DFT results

| Formula | Symmetry | Case | Theory | Remark | Result |
|---|---|---|---|---|---|
| Mg4IrPtSi2 | P-6m2 | - | HSE | - | theoretical band gap 0.00 eV |
| Ca2Mg3Pd | R-3m | - | optPBE-vdW | - | volume 24.7 Å³/atom |
| Pb4Cd2Se3Te3 | Cm | - | GGA-PBEsol | without LO-TO splitting | highest zone-center phonon frequency 138 cm-1 |
| HfZrSnSe5Te | Cm | - | r2SCAN+D3(BJ) | - | mean distance from Hf to its 6 nearest neighbours 2.680 Å; mean distance from Zr to its 6 nearest neighbours 2.737 Å |
| MgHg2S3 | Immm | - | MACE-MPA-0 (machine-learned potential) | - | volume 20.8 Å³/atom |
| ordered Mg0.5Zn0.5S0.25Te0.75 | Pmm2 | +3% uniaxial strain along [100], other dimensions held | HSE | - | theoretical smallest direct gap 2.145 eV |
| KZrF5 | Immm | - | LDA | - | formation energy -3.77 eV/atom |
| CaRu2Al3 | P4/mmm | - | HISS | - | volume 16.2 Å³/atom |
| Li2O | Pnma | -2.4% biaxial strain in the (001) plane | r²SCAN | - | longest distance from Li to its first shell of neighbours 2.021 Å; strain normal to the (001) plane 1.130 % |
| ε-indium(II) selenide | - | -1% uniaxial strain along [0001] | r2SCAN+D3(BJ) | - | volume 29.3 Å³/atom |
| TaW3 | Immm | +2% biaxial strain in the (001) plane | GGA-PBEsol | - | lowest optical phonon at the zone centre (negative if imaginary) 151.4 cm⁻¹ |
| Ti3TaNb2W3Al3 | Cmm2 | - | GGA-PBEsol | - | longitudinal speed of sound in a polycrystal 5.247 km/s; transverse speed of sound in a polycrystal 2.735 km/s; elastic Debye temperature 360.6 K |
| BaCu2Ni | R3m | - | r²SCAN | - | density 6.539 g/cm³; mean distance to the nearest neighbour 2.557 Å; lattice constant a 4.196 Å; lattice constant c 16.14 Å; mean distance from the Cu site to its 6 nearest neighbours 2.448 Å |
| HgGa2S2Se2 | C2 | at 3 GPa | r²SCAN | doubtful: two programs disagree under PBEsol | shortest distance from Ga to its first shell of neighbours 2.269 Å |
| niobium monotelluride | P6_3/mmc | - | GGA-PBEsol | - | density of states within about 0.2 eV of the Fermi level 0.752 states/eV per atom; mean Fermi velocity 4.532 10⁵ m/s |
| RbBa2TaO5 | Immm | +1.6% biaxial strain in the (010) plane | r²SCAN | - | lowest optical phonon at the zone centre (negative if imaginary) -72.32 cm⁻¹; mean electronic relative permittivity 3.837; long-wavelength refractive index (mean over directions) 1.959 |
| CaPbCdO2Cl2 | Cm | - | SevenNet-l3i5 (machine-learned potential) | - | bulk modulus 34 GPa |
| CuGeSbTe | R3m | - | PET-OMAD-S (machine-learned potential) | - | volume 26.9 Å³/atom |
| FeCoNi2 | P4/mmm | +2% biaxial strain in the (001) plane | HISS | doubtful: it relaxed to a cell whose proportions differ from the given one's by over 8% | volume 11.6 Å³/atom |
| HfCu | P4/nmm | - | r²SCAN | - | density 12.05 g/cm³; mean distance to the nearest neighbour 2.689 Å; lattice constant a 3.257 Å; lattice constant c 6.289 Å; mean distance from the Cu site to its 14 nearest neighbours 2.917 Å |
| HfZrZnIn | P4mm | - | HSE | - | theoretical band gap 0.00 eV |
| GeSn6C | P3m1 | +2.4% biaxial strain in the (0001) plane, other dimensions held | GGA-PBEsol | without LO-TO splitting | highest zone-center phonon frequency 499 cm-1 |
| MgZr3O | Pm-3m | - | GGA-PBEsol | - | longitudinal speed of sound in a polycrystal 5.340 km/s; transverse speed of sound in a polycrystal 2.280 km/s; elastic Debye temperature 293.7 K |
| Hf2ZrPt3Zn3 | Amm2 | - | GGA-PBEsol | - | bulk modulus 167 GPa |